half-Heusler RhSbZr
functional: r2SCAN+rVV10
ρ: 8.48 g/cc
E_coh: 6.00 eV/atom

I4LaTl [No. 12]
functional: r2SCAN+rVV10
ρ: 5.12 g/cc
signed distance to the hull of all other phases (positive above): 85 meV/atom
E_coh: 3.42 eV/atom

Ce3N6Ta2 [No. 139]
functional: r²SCAN
ρ: 8.94 g/cc
signed distance to the hull of all other phases (positive above): -43 meV/atom
E_coh: 6.77 eV/atom

NaH [P63/mmc]
functional: r²SCAN
ρ: 1.43 g/cc
signed distance to the hull of all other phases (positive above): 58 meV/atom
E_coh: 1.94 eV/atom
observed: NaH (Fm-3m): cohesive energy 91.8 kcal/mol, or 1.99 eV per atom (298 K); NaH (rock-salt, Fm-3m): density 1.36 g/cm³